Simulation summary

LAK on r²SCAN geometries gives a metal with a share of the trapped electrons at interstitial H (charge -1; with two electrons trapped on metals) in In-Ga-O in the amorphous phase (In:Ga at. ratio 1:5) (remark: such values missed their lab check, which had only other elements; a learned potential made the glass; some sites may ionize in a larger cell; most sites include a lasting rearrangement of the glass; most sites are probably less stable than at charge +1) a site-averaged magnitude of C_Q for ¹¹⁵In (23 sites with In in that position) of 337 MHz, a smallest ¹¹⁵In NMR quadrupolar coupling magnitude C_Q among 23 sites where the atom in question is indium of 189 MHz, an upper end of the range of ¹¹⁵In C_Q magnitudes at 23 indium sites of 488 MHz, a ¹¹⁵In NQCC (C_Q) magnitude scatter (1σ, N = 23 In sites) of 68 MHz, a mean absolute nuclear quadrupole coupling constant C_Q of indium-115 across the 3 sites with 3 bonded oxygen neighbours of 343 MHz and a mean absolute nuclear quadrupole coupling constant C_Q of indium-115 across the 16 sites with 4 bonded oxygen neighbours of 350 MHz.

LAK on r²SCAN geometries predicts that a metal with a share of the trapped electrons at an O vacancy holding one H (charge -1; with two electrons trapped on metals) in amorphous In-Ga-Zn oxide (In:Ga:Zn = 1:4:1) (remark: such values missed their lab check, which had only other elements; a learned potential made the glass; some sites may ionize in a larger cell; some sites include a lasting rearrangement of the glass; most sites are probably less stable than at charge +1) has a site-averaged magnitude of C_Q for ¹¹⁵In (11 sites with In in that position) of 270 MHz, a smallest ¹¹⁵In NMR quadrupolar coupling magnitude C_Q among 11 sites where the atom in question is indium of 102 MHz, an upper end of the range of ¹¹⁵In C_Q magnitudes at 11 indium sites of 525 MHz, a ¹¹⁵In NQCC (C_Q) magnitude scatter (1σ, N = 11 In sites) of 123 MHz, a mean absolute nuclear quadrupole coupling constant C_Q of indium-115 across the 5 sites with 4 bonded oxygen neighbours of 296 MHz and a mean absolute nuclear quadrupole coupling constant C_Q of indium-115 across the 3 sites with 5 bonded oxygen neighbours of 211 MHz.

HSE06 on r²SCAN geometries gives a metal with a share of the trapped electrons at an O vacancy holding one H (charge -1; with two electrons trapped on metals) in amorphous In-Ga-Zn-O (In:Ga:Zn = 10:1:1) (remark: such values missed their lab check, which had only other elements; a learned potential made the glass; most sites may ionize in a larger cell; some sites aren't minima in HSE06; some sites include a lasting rearrangement of the glass; most sites are probably less stable than at charge +1) a mean absolute nuclear quadrupole coupling constant C_Q of indium-115 across the 20 sites with 4 bonded oxygen neighbours of 243 MHz.